First-principles data

DFT-HSE06 run on La5Ru2Sn in Fmmm, neutral oxygen in an interstitial position, 32-atom cell, from the pure elements (remark: doubtful: it includes the strain energy of another functional's geometry) finished: ΔEf = -5.13 eV
PET-OMat-S (machine-learned potential) run on SrLaAg2Ge2 in P-3m1, neutral La vacancy, 24-atom cell, from the pure elements finished: ΔEf = 4.22 eV
DFT-r2SCAN run on CaZn3F8 in Cm, neutral fluorine vacancy (site 4 of 8), 36-atom cell, from the pure elements finished: ΔEf = 6.01 eV
DFT-r2SCAN run on Y5Sc3Sb8 in R-3m, neutral antimony vacancy (next to 2 Sc and 4 Y), 32-atom cell, from the pure elements finished: ΔEf = 3.36 eV